DFT results

formula & space group & theory & result \\
\hline
Zn3Si4O10(OH)2 & P-1 & r2SCAN+rVV10 & shortest H–O bond length 0.96 Å; shortest Si–O bond length 1.62 Å; shortest Zn–O bond length 2.06 Å \\
TiCl3 & C2/c & r2SCAN+U+rVV10 & shortest Ti–Cl bond length 2.38 Å \\
Zr3Te2 & I4/mmm & r2SCAN+rVV10 & shortest Zr–Te bond length 2.93 Å \\
Sc5TiN6 & C2/m & r2SCAN & shortest Ti–N bond length 2.16 Å; shortest Sc–N bond length 2.22 Å \\
Ag2ZrTe3 & P21/m & r2SCAN+rVV10 & shortest Zr–Te bond length 2.74 Å; shortest Ag–Te bond length 2.78 Å \\
ThICl3 & C2/m & r2SCAN+rVV10 & shortest Th–Cl bond length 2.54 Å; shortest Th–I bond length 3.30 Å \\
Ca4Ti4O11 & P1 & r2SCAN+U & shortest Ti–O bond length 1.84 Å; shortest Ca–O bond length 2.31 Å \\
C20H14N2O2 & P-1 & r2SCAN+rVV10 & shortest H–O bond length 1.00 Å; shortest C–H bond length 1.08 Å; shortest C–N bond length 1.32 Å; shortest C–O bond length 1.34 Å; smallest carbon–carbon separation d_min 1.37 Å \\